Computed values

CrTcF7 in Cmmm by r²SCAN+U → heat of formation -2.62 eV per atom
cubic F6MoNaRb2 in Fm-3m by r²SCAN+U → heat of formation -3.03 eV per atom
GeAsH in P3m1 by r²SCAN+rVV10 → heat of formation 0.07 eV per atom
triclinic Br2NbS2 in P-1 by r²SCAN+rVV10 → heat of formation -1.01 eV per atom
cubic F6MgMnRb2 in Fm-3m by r²SCAN → heat of formation -3.27 eV per atom
tetragonal Br4ClCsLa2 in I4/mcm by r²SCAN → heat of formation -2.13 eV per atom
orthorhombic Li2MnOS in I212121 by r²SCAN → heat of formation -1.66 eV per atom
orthorhombic silver indium selenide by r²SCAN+rVV10 → heat of formation -0.50 eV per atom [expt.: AgInSe2 (I-42d): formation enthalpy -241.8 kJ/mol]